First-principles data

harmonic transition-state theory on r2SCAN+rVV10//rev-vdW-DF2 run on elementary step CHCHCHCH* + * → CHCHCHC* + H* on Ru(0001) (remark: the same calculation in rev-vdW-DF2 missed its lab check on barriers) finished: log10(k_1/s⁻¹), forward step, T = 200 °C = 11.7, log10(k_1/s⁻¹), forward step, T = 300 °C = 12.0, log10(k_1/s⁻¹), forward step, T = 400 °C = 12.2, log10 of the reverse rate coefficient in s⁻¹ per surface site at 300 °C, for unit coverages of the reacting species = 7.7